First-principles data

GLLB-SC run on Al2GaP2As [Imm2], (010) surface, 17.6 Å film finished: calculated smallest valence-to-conduction band gap at the same k-point = 2.440 eV